Simulation summary

DFT-LDA gives Ir2Ni2GeSi (P4mm) (remark: doubtful: it includes the strain energy of another functional's geometry) an E_f of -0.35 eV atom⁻¹.
HSE gives rubidium potassium lithium arsenide (RbKLiAs) (P2₁/m) a calculated direct band gap of 1.444 eV, a VRH shear modulus G of 8.37 GPa, a Young's modulus (Voigt–Reuss–Hill average) of 21.46 GPa, a VRH Poisson's ratio of 0.283, a speed of sound (longitudinal, polycrystalline) of 3.222 km/s and a transverse acoustic velocity v_T in polycrystalline form of 1.773 km/s.